Calculated properties

Formula	Symmetry	Case	expt.	Method	Remark	Result
CdSn2ZnO4	Imm2	-	-	HSE06+D3	-	calculated smallest direct gap 1.655 eV
COSe	R3m	+4.5% equibiaxial strain in (10-10)	-	DD-r2SCANH	-	calculated smallest direct gap 7.856 eV
Fe<sub>4</sub>Pt<sub>6</sub>CoNi	P4/mmm	at a pressure of 4 GPa	-	DFT-PBEsol	-	net magnetic moment 1.3 μB/atom
MgCu<sub>5</sub>S<sub>3</sub>Te<sub>3</sub>	P3m1	-	-	DFT-PBEsol	-	density of states within about 0.4 eV of the Fermi level 0.647 states/eV per atom
La<sub>2</sub>Mg<sub>5</sub>Si<sub>3</sub>	P4mm	-	-	WC	-	formation energy -0.4 eV/atom
V4Co5Sb5	I-4	-1% biaxial strain in the (100) plane	-	DFT-r2SCAN	-	lattice constant c 5.690 Å; density 7.947 g/cm³; mean distance to the nearest neighbour 2.388 Å; shortest distance from V to its first shell of neighbours 2.329 Å; longest distance from V to its first shell of neighbours 2.494 Å; strain normal to the (100) plane 0.817 %
ZrCo6Ge4Si2	P-6m2	-	-	PET-OMat-S (machine-learned potential)	-	formation energy -0.4 eV/atom
HfO<sub>2</sub>	P4<sub>2</sub>/nmc	uniaxial strain ∥ [110]: +1.6%, transverse dimensions constant	unstrained HfO2 (phase not stated): smallest direct gap 5.9 eV	GLLB-SC	-	calculated smallest direct gap 7.834 eV
Mn<sub>2</sub>In<sub>3</sub>	P4/m	-	-	MACE-MPA-0 (machine-learned potential)	not the ground state	elastic constant C44 20.46 GPa; Poisson's ratio (Hill average) 0.396; longitudinal speed of sound in a polycrystal 3.070 km/s; transverse speed of sound in a polycrystal 1.273 km/s; elastic Debye temperature 158.9 K
Fe3Co2Ni	C2/m	at 9 GPa	-	MACE-MPA-0 (machine-learned potential)	-	volume 11 Å³/atom
Cd<sub>3</sub>HgSeS<sub>3</sub>	Amm2	-	-	MACE-MPA-0 (machine-learned potential)	-	volume 27 Å³/atom
FeCo<sub>6</sub>Sb	P4/mmm	-	-	DFT-PBEsol	-	density 9.645 g/cm³; mean distance to the nearest neighbour 2.457 Å; lattice constant a 3.603 Å; lattice constant c 7.044 Å; mean distance from the Co site to its 12 nearest neighbours 2.530 Å
Fe<sub>4</sub>CoSn<sub>2</sub>	R-3m	at a pressure of 6 GPa	-	DFT-r2SCAN	-	lattice constant a 4.207 Å; lattice constant c 18.61 Å; density 9.077 g/cm³; mean distance to the nearest neighbour 2.470 Å; shortest distance from Sn to its first shell of neighbours 2.599 Å; longest distance from Sn to its first shell of neighbours 3.181 Å
fluorite-type PtAl<sub>2</sub>	-	-	-	DFT-r2SCAN	-	density of states within about 0.2 eV of the Fermi level 0.376 states/eV per atom; mean Fermi velocity 10.41 10⁵ m/s
HfWSe<sub>4</sub>	P2/m	-	-	rVV10	-	volume 23 Å³/atom
C30H32N2O2	P-1	at 4 GPa	-	r2SCAN+D3(BJ)	-	lattice constant a 7.047 Å; density 1.595 g/cm³; mean distance to the nearest neighbour 1.146 Å; shortest distance from H to its first shell of neighbours 1.078 Å; longest distance from H to its first shell of neighbours 1.093 Å; change in volume -15.27 %
LiC2N3	Cmcm	-	-	TASK	doubtful	mean electron effective mass 1.39 m_e
Hf<sub>8</sub>Co<sub>4</sub>As<sub>3</sub>P	Cm	-	-	DFT-PBEsol	-	volume 16 Å³/atom
BaC2	C2/m	on the lattice of CaC2	-	DFT-HSE06	-	calculated band gap 2.4 eV
ZrSn<sub>2</sub>PtSe<sub>8</sub>	P2/m	-	-	r2SCAN+D3(BJ)	-	formation energy -0.7 eV/atom
CaIn<sub>2</sub>Sb	P4/mmm	-	-	r2SCAN+rVV10+SOC	-	volume 26 Å³/atom
La<sub>2</sub>Ni<sub>2</sub>Au	Cmmm	-	-	PBEsol+DMFT	-	largest lasting moment of a d shell in the paramagnet 0.083 μB; largest instantaneous moment of a d shell 1.001 μB; mass enhancement of the quasiparticles 1.179
KLi<sub>2</sub>LaI<sub>6</sub>	R3	-	-	sX-LDA	-	calculated smallest direct gap 3.964 eV
HfFe4Zr	F-43m	-2% uniaxial strain along [001]	-	r2SCAN+rVV10	-	net magnetic moment 1.2 μB/atom